Sc₆SnTe₁₀ (space group R3̄m, no. 166), (0001) biaxial strain, ε = -1.5%; rVV10; calculated smallest direct gap: 0.801 eV
O₇PRh₃ (space group R3m, no. 160), with the lattice vectors of Co₃PO₇; PBEsol; average nearest-neighbor distance: 1.713 Å; average distance from the Rh site to its 5 nearest neighbors: 1.914 Å